formula; symmetry; theory; cell volume per atom [Å³/atom]
rhombohedral In3GaSe4; R3m; r²SCAN+D3(BJ); 28.3